{"formula": "PbBi2Te3Se", "sg": "Pm", "xc": "r²SCAN+rVV10", "remark": "doubtful", "directionally averaged hole effective mass (harmonic mean) [m0]": 0.264}